Calculated properties

crystal, case, functional, remark, result
an O vacancy with added N near the interface of amorphous Al2O3 on amorphous InGa3Zn2O8, 0.4 Å into the amorphous Al2O3 from interface 2, HSE06, one site in one model; includes a wider rearrangement of the stack; a lower structure may be missing; an unsure charge correction; not checked against measurements, "reaction energy of passivation with N2 as the atomic reservoir, E_F at midgap of amorphous InGa3Zn2O8 (negative if exothermic) 0.64 eV; ΔE_pass for NH3 → passivated defect + 3/2 H2, E_F at midgap of a-InGa3Zn2O8 (negative = exothermic) 1.75 eV"
oxygen-vacancy–nitrogen complex near the interface of an amorphous Al2O3 film on amorphous InGaZn4O7, 2.2 Å from interface 1 on the amorphous InGaZn4O7 side, HSE06, one site in one model; a lower structure may be missing; includes a wider rearrangement of the stack; not checked against measurements, "reaction energy of passivation with N2 as the atomic reservoir, E_F at midgap of amorphous InGaZn4O7 (negative if exothermic) 1.90 eV; ΔE_pass for NH3 → passivated defect + 3/2 H2, E_F at midgap of a-InGaZn4O7 (negative = exothermic) 3.01 eV"